Calculated properties

Q: What does r²SCAN give for LiO8Pa3 in P-62c?
A: The E_f is -3.65 eV per atom.

Task: estimate the r2SCAN+rVV10 result for Bi8Mo7S14Se12 in R3.
Answer: E_f -0.71 eV per atom

Q: What does r²SCAN give for Pt6ScY6Zr3 in P312?
A: The E_f is -1.03 eV per atom.

Q: What does r²SCAN give for As5Ge7KNi8Sr5Zn4 in P4mm?
A: The E_f is -0.55 eV per atom.